{"formula": "2H-tungsten disulfide", "sg": "P6_3/mmc", "case": "2D form, 5-layer", "xc": "rev-vdW-DF2", "energy of cleavage [J m⁻²]": 0.39}